First-principles data

compound; space group; theory; result
Al; P6/mmm; HSE06; "density of states within about 0.2 eV of the Fermi level 0.394 states/eV per atom; mean Fermi velocity 15.24 10⁵ m/s"
YPdAu₄; No. 216; SG4; "density of states within about 0.2 eV of the Fermi level 0.528 states/eV per atom; energy relative to the R3m structure 58.08 meV/atom"